Simulation summary

| Formula | Space group | System | Theory | M_tot per cell [μ_B] | Maximum local spin moment [μ_B] |
|---|---|---|---|---|---|
| Cl4 K1 Mg1 Rb1 | No. 107 | antimony-on-magnesium substitution (Sb_Mg), 1 in every 5 substituted | vdW-DF-cx | 1 | 0.689 |
| Ru2Ge3 | P-4c2 | Ti substituting for Ru (site 1 of 3), 1 in 16 | r2SCAN | 2.011 | 0.721 |